Computed values

[hybrid DFT (HSE06)] Pca2₁ Hf0.5Zr0.5O2 with Al on 6.25% and P on 6.25% of the cation sites, mechanically free, single Hf14Zr14Al2P2O64 SQS, monodomain, long axis as 1, polarization as 3, sign of P taken from the fluorite reference (remark: not checked against measurements; functionals disagree widely): film piezoelectric modulus d33,f under substrate clamping, along c = -3.06 pm/V
[DFT (r2SCAN)] wz-ZnO with a cation-site Cd concentration of 8.33%, single-domain (0001) epitaxial film, +1% biaxial strain, alloy modeled by one Zn44Cd4O48 SQS (remark: the same calculation in r2SCAN+rVV10 missed its lab check): substrate-clamped piezoelectric constant d33,f in the out-of-plane direction = 7.71 pm/V
[hybrid DFT (HSE06)] wz-GaN with a cation-site Cr concentration of 25%, no applied stress, one SQS realization with cell contents Ga36Cr12N48, uniformly poled (one domain) (remark: the same calculation in r2SCAN+rVV10 missed its lab check; an electronic state is unsure): film piezoelectric modulus d33,f under substrate clamping, along c = 3.85 pm/V
[DFT-PBEsol] Pca2₁ ZrO2 with Ba on 3.12% and W on 3.12% of the cation sites, mechanically free, single Zr30BaWO64 SQS, monodomain, long axis as 1, polarization as 3, sign of P taken from the fluorite reference (remark: not checked against measurements): film piezoelectric modulus d33,f under substrate clamping, along c = -5.79 pm/V
[DFT-PBEsol] Pca2₁ HfO2 with Ga on 9.38% and V on 9.38% of the cation sites, mechanically free, single Hf26Ga3V3O64 SQS, monodomain, long axis as 1, polarization as 3, sign of P taken from the fluorite reference (remark: not checked against measurements; functionals disagree widely): film piezoelectric modulus d33,f under substrate clamping, along c = -4.16 pm/V
[DFT (LDA)] polar orthorhombic Hf0.5Zr0.5O2 (space group 29) with cation-site Sr at 6.25% and compensating O vacancies on 3.12% of the O sublattice, (001) thin film under +2% epitaxial strain, equal biaxial, one Hf15Zr15Sr2O62 SQS supercell, single-domain, Cartesian 1 along the longest lattice vector of the polar cell, 3 along +P with fluorite as the zero of polarization (remark: not checked against measurements): substrate-clamped piezoelectric constant d33,f in the out-of-plane direction = -6.26 pm/V
[DFT-PBEsol] wz-ZnO with a cation-site Ca concentration of 25%, single-domain (0001) epitaxial film, +3% biaxial strain, alloy modeled by one Zn36Ca12O48 SQS (remark: the same calculation in r2SCAN+rVV10 missed its lab check): substrate-clamped piezoelectric constant d33,f in the out-of-plane direction = 17.70 pm/V